We ran HISS on the (110) surface of AcSCl (space group F-43m) (12.3 Å film) and found that its ionization energy is 5.9 eV.

We ran GAM on a (010)-oriented surface of barium magnesium sulfide (BaMg₂S₃) (space group Immm) (film thickness 12.9 Å) and found that its ionization energy is 4.7 eV.

When the La₂STe₂(110) surface (space group Cmc2₁) (film thickness 8.7 Å) is calculated with rev-vdW-DF2, the ionization energy is 5.0 eV.

When the In₂Al₂PSb₃(010) surface (space group Cm) (film thickness 8.7 Å) is calculated with r2SCAN, the ionization energy is 5.2 eV.